Simulation summary

compound	space group	system	method	surface energy [J/m2]
hexagonal intermetallic BaCu2	#191	(10-11) face	DFT (PBE)	0.5
LiThCu2P2	P-3m1	(0001) surface, another cut	DFT (r2SCAN)	0.6
Chevrel-phase Mo6Se8Tl	-	(11-23) face	DFT (r2SCAN)	0.4
rhombohedral cesium thorium arsenide (CsTh4As5)	#166	(0001) face, differently terminated	DFT (PBE)	0.6